DFT results

With r2SCAN+rVV10, we obtain for amorphous Bi51Pb49 oxide (remark: a learned potential made the glass) a density of 8.158 g/cm³, a Young's modulus of 30.8 GPa, a mean coordination of the cations of 4.23, a mean bond length of 2.269 Å and a formation energy of -1.21 eV/atom.
With r2SCAN+rVV10, we obtain for a-Hf0.5Pb0.5O1.5 (remark: a learned potential made the glass) a density of 8.740 g/cm³, a Young's modulus of 58.5 GPa, a mean coordination of the cations of 5.32, a mean bond length of 2.237 Å and a formation energy of -2.70 eV/atom.